Simulation summary

- Y3IrI3 (P63/mcm): r²SCAN+rVV10 highest plasma frequency 2.12 eV, ratio of the highest to the middle plasma frequency 2.3
- rhombohedral Cs3Tl5 (R3m, no. 160): r²SCAN+rVV10 highest plasma frequency 1.64 eV, ratio of the highest to the middle plasma frequency 1.0
- hexagonal Ba3CN3 (P63/m, no. 176): r²SCAN+rVV10 highest plasma frequency 2.00 eV, ratio of the highest to the middle plasma frequency 5.4
- hexagonal Y3Ag2Hg3 (P-62m, no. 189): r²SCAN+rVV10 highest plasma frequency 5.82 eV, ratio of the highest to the middle plasma frequency 1.5
- monoclinic BaSr2Ge2N2 (P21/m, no. 11): r²SCAN+rVV10 highest plasma frequency 3.68 eV, ratio of the highest to the middle plasma frequency 5.4
- orthorhombic Ba2Ge5Si (Amm2, no. 38): r²SCAN+rVV10 highest plasma frequency 9.23 eV, ratio of the highest to the middle plasma frequency 3.3
- hexagonal TaMoTe2 (P-6, no. 174): r²SCAN+rVV10 highest plasma frequency 3.31 eV, ratio of the highest to the middle plasma frequency 4.0
- tetragonal LuIrC (P4/mmm, no. 123): r²SCAN+rVV10 highest plasma frequency 9.96 eV, ratio of the highest to the middle plasma frequency 2.4
- hexagonal Re2C (P63/mmc, no. 194): r²SCAN+rVV10 highest plasma frequency 8.12 eV, ratio of the highest to the middle plasma frequency 1.6
- Y3ThIrBr5 (Cm): r²SCAN+rVV10 highest plasma frequency 2.28 eV, ratio of the highest to the middle plasma frequency 4.1
- tetragonal YNi4P2 (P42/mnm, no. 136): r²SCAN+rVV10 highest plasma frequency 3.11 eV, ratio of the highest to the middle plasma frequency 1.3
- tetragonal KTi4S8 (I4/m, no. 87): r²SCAN+rVV10 highest plasma frequency 2.74 eV, ratio of the highest to the middle plasma frequency 3.1
- tetragonal Ca2Ni2CN (P4/mmm, no. 123): r²SCAN+rVV10 highest plasma frequency 8.30 eV, ratio of the highest to the middle plasma frequency 5.7
- hexagonal WReTe2 (P-6, no. 174): r²SCAN+rVV10 highest plasma frequency 1.77 eV, ratio of the highest to the middle plasma frequency 4.6
- orthorhombic YAg2Hg (Pmmn, no. 59): r²SCAN+rVV10 highest plasma frequency 4.88 eV, ratio of the highest to the middle plasma frequency 1.2
- monoclinic Sr3InGeN2 (P21/m, no. 11): r²SCAN+rVV10 highest plasma frequency 4.43 eV, ratio of the highest to the middle plasma frequency 5.8